According to a learned potential, on slabs that it relaxed and DFT didn't, FeAlTiO5 in Cm has a mean surface energy of the equilibrium shape, from slabs that a learned potential relaxed and DFT didn't of 1.18 J/m², a share of the equilibrium shape on its main form of face, from slabs that a learned potential relaxed and DFT didn't of 34 %, a flatness of the equilibrium shape, from slabs that a learned potential relaxed and DFT didn't of 1.09, an elongation of the equilibrium shape, from slabs that a learned potential relaxed and DFT didn't of 1.26 and a sphericity of the equilibrium shape, from slabs that a learned potential relaxed and DFT didn't of 0.89.